DFT results

At the r2SCAN+rVV10 level, NaCdSb (Pnma) shows a per-atom electron population of the occupied Cd(4d) states of 10, a normalized first moment of the occupied Cd 4d projected density of states about the VBM of -9.24 eV, a per-atom electron population of the occupied Sb(5s) states of 1.8, a normalized first moment of the occupied Sb 5s projected density of states about the VBM of -9.31 eV, a per-atom electron population of the occupied Sb(5p) states of 4.6 and a normalized first moment of the occupied Sb 5p projected density of states about the VBM of -2.30 eV.
At the r2SCAN level, AsMgPd₂ (Pnma, orthorhombic) shows a colour parameter L* of 73, a color coordinate a* of 0.00, a color parameter b* of -2 and a C* (CIELAB color) of 2.
At the r2SCAN level, BRu₆Zr₂ (Fm-3m, cubic) shows a wavelength of the reflectance dip of 510 nm and a reflectance at the local minimum of the reflection spectrum of 49 %.
At the r2SCAN level, SmMgPt (P-62m) shows an electric field gradient Vzz at Mg of 0.75 ×10²¹ V/m², an asymmetry parameter of the electric field gradient at Mg of 0.57, a magnitude of the Mg quadrupole coupling constant of 3.61 MHz and a highest Mg NQR frequency of 1.02 MHz.
At the r2SCAN+rVV10 level, C₁₄H₉ClN₂ (P2₁, monoclinic) shows a C44 of 6.3 GPa, a C55 of 7.0 GPa, a C66 of 15.2 GPa, a C15 of 0.5 GPa, a C25 of 4.4 GPa and a C35 of -5.4 GPa.
At the r2SCAN+rVV10 level, YGaF6 (C2/m) shows an electron effective mass along an axis tilted 18 degrees from [101] of 0.58 m0, an effective electron mass in the b direction of 0.63 m0 and an electron effective mass along an axis tilted 14 degrees from [10−1] of 0.64 m0.
According to r2SCAN, Ru₂Si₂Zn (P4/mbm, tetragonal) has a Ru–Si nearest-neighbor distance of 2.46 Å and a Ru–Zn nearest-neighbor distance of 2.61 Å.
According to r2SCAN, B₈Fe₃Ta₇ (P6/mmm, hexagonal) has a colour parameter L* of 76, a color coordinate a* of 2, a color parameter b* of 2 and a C* (CIELAB color) of 2.
According to r2SCAN, LaCu2 (P6/mmm) has a formation enthalpy of -0.20 eV atom⁻¹.
According to r2SCAN+rVV10, Cl₇CsPb₃ (C2/m, monoclinic) has an average Bader volume per Cs atom of 37.6 Å³, an average Bader volume per Pb atom of 23.9 Å³ and an average Bader volume per Cl atom of 31.3 Å³.
According to r2SCAN, As₂Li₄P₂Sr₃ (Immm, orthorhombic) has a formation enthalpy of -1.12 eV atom⁻¹.
According to r2SCAN, Ni₄Pt₅Rh (P4/mmm, tetragonal) has an unscreened plasma frequency of 6.44 eV, a root mean square (RMS) electron velocity on the Fermi surface of 4.62 ×10⁵ m/s, a bulk resistivity × electron mean free path of 6.62 ×10⁻¹⁶ Ω m², a ħω_p,min of 5.51 eV, a maximum plasma energy ħω_p of 6.86 eV and a ρλ along the most favorable axis of 5.78 ×10⁻¹⁶ Ω m².
At the r2SCAN level, Ag₂O₆PmPu (R-3, rhombohedral) shows a hole effective mass in the ab plane of 8.4 m0 and a hole eff. mass (c direction) of 8.6 m0.
According to r2SCAN, C14 Ir₂Mg has an unscreened plasma frequency of 4.47 eV, a root mean square (RMS) electron velocity on the Fermi surface of 4.07 ×10⁵ m/s, a bulk resistivity × electron mean free path of 11.1 ×10⁻¹⁶ Ω m², a ħω_p,min of 4.14 eV, a maximum plasma energy ħω_p of 4.63 eV and a ρλ along the most favorable axis of 10.9 ×10⁻¹⁶ Ω m².
At the r2SCAN level, AuBaInSn₂ (I4mm, tetragonal) shows a wavelength of the reflectance dip of 480 nm and a reflectance at the local minimum of the reflection spectrum of 53 %.
At the r2SCAN+rVV10 level, SrLaPd2Sb2 (P-3m1) shows a ⟨q_Bader⟩(Sr) of 1.44 e, a ⟨q_Bader⟩(La) of 1.65 e, a ⟨q_Bader⟩(Pd) of -0.82 e and a ⟨q_Bader⟩(Sb) of -0.72 e.
At the r2SCAN level, Co₅ScZn₇ (Imm2, orthorhombic) shows a nearest-neighbour Co–Co distance of 2.39 Å, a Co–Zn nearest-neighbor distance of 2.45 Å, a nearest-neighbour Zn–Zn distance of 2.55 Å and a Sc–Zn nearest-neighbor distance of 2.77 Å.
According to r2SCAN+rVV10, BiFrTe₂ (R-3m, rhombohedral) has an electron density-of-states effective mass of 0.23 m0, an effective conduction band density of states (300 K) of 2.8e+18 cm⁻³, an energy separation between the two lowest conduction bands of 0.83 eV, a mh* of 0.94 m0, a hole DOS mass mdh of 5.9 m0 and an effective density of states for holes at T = 300 K of 3.6e+20 cm⁻³.
According to r2SCAN, AuNiTa₆ (Pm-3, cubic) has an average volume per atom of 17.0 Å³ per atom.
According to r2SCAN, ordered K₀.₅Na₀.₅BH₄ (R-3m, rhombohedral) has a hole effective mass in the ab plane of 4.2 m0 and a hole eff. mass (c direction) of 11 m0.
According to r2SCAN+rVV10, K3La2HoTe6 (C2/m) has an average Bader volume per K atom of 22.5 Å³, an average Bader volume per La atom of 23.7 Å³, an average Bader volume per Ho atom of 17.8 Å³ and an average Bader volume per Te atom of 52.1 Å³.
At the r2SCAN level, CuTi₂W (Fm-3m, cubic) shows a formation enthalpy of -0.01 eV atom⁻¹.
According to r2SCAN+rVV10, Ta2PdS6 (C2/m) has an interband imaginary permittivity ε″ at 0.5 eV of 9.7, an interband imaginary permittivity ε″ at 0.75 eV of 3.5, an interband imaginary permittivity ε″ at 1 eV of 11, an interband imaginary permittivity ε″ at 1.25 eV of 4.4, an interband imaginary permittivity ε″ at 1.5 eV of 4.2 and an interband imaginary permittivity ε″ at 2 eV of 5.4.
At the r2SCAN level, RbBi(SCN)4 (P21212) shows an electric field gradient Vzz at Rb of -2.38 ×10²¹ V/m², an asymmetry parameter of the electric field gradient at Rb of 0.28, a magnitude of the Rb quadrupole coupling constant of 7.68 MHz, a highest Rb NQR frequency of 3.89 MHz, an electric field gradient Vzz at Bi of -25.6 ×10²¹ V/m² and an asymmetry parameter of the electric field gradient at Bi of 0.45.
At the r2SCAN+U level, Ba3Ti2VO8 (P-3m1) shows a pressure coefficient of the band gap dE_g/dP of -25.4 meV/GPa, a calculated V(dE_g/dV) of 2.27 eV, a calculated rate of change of the minimum vertical gap with the natural logarithm of volume of 2.54 eV, a volume dependence of the magnetic moment, ∂ln m/∂ln V of 0.10 and a modulus of hydrostatic compression of 89.2 GPa.
At the HSE06 level, Al₁₃In₃S₂₁ (Cm, monoclinic) shows a calculated smallest valence-to-conduction band separation at the same k-point of 3.78 eV and a calculated band gap with SOC of 3.73 eV.
According to r2SCAN+rVV10 shifted to the HSE06 gap, In₂Te₃ (C2/m, monoclinic) has a calculated energy difference ΔE (absorption onset minus band gap) of 0.24 eV, a direct absorption onset at α = 10 μm⁻¹ of 1.99 eV, a direct absorption coefficient at 589 nm of 14 per μm and an ideal solar cell efficiency for a 0.5 μm thick absorber with direct absorption only of 26.5 %.
At the r2SCAN level, Ga₃Sc₅ (P6₃/mcm, hexagonal) shows a per-atom electron population of the occupied Sc(3d) states of 1.7, an occupied Sc 3d band centre relative to EF of -1.08 eV, a per-atom electron population of the occupied Ga(4s) states of 1.3, an occupied Ga 4s band centre relative to EF of -6.04 eV, a per-atom electron population of the occupied Ga(4p) states of 2.8 and an occupied Ga 4p band centre relative to EF of -1.50 eV.
At the r2SCAN level, YCu4Si2 (Cmmm) shows a resistivity–mean free path product along the worst axis of 13.3 ×10⁻¹⁶ Ω m².
According to r2SCAN, B₃Mn₈Sn₂ (Pmmn, orthorhombic) has a total DOS at the Fermi energy calculated with SOC of 0.41 per eV per atom.
At the r2SCAN+rVV10 level, Cl₆INb₃Se (P3m1, trigonal) shows a calculated smallest same-k valence-to-conduction gap with SOC of 0.94 eV.
At the r2SCAN+rVV10 shifted to the HSE06 gap level, Ag₃GaIn₂Se₆ (C2, monoclinic) shows a calculated energy difference ΔE (absorption onset minus band gap) of 0.11 eV, a direct absorption onset at α = 10 μm⁻¹ of 2.44 eV, a direct absorption coefficient at 589 nm of 7.4 per μm and an ideal solar cell efficiency for a 0.5 μm thick absorber with direct absorption only of 29.5 %.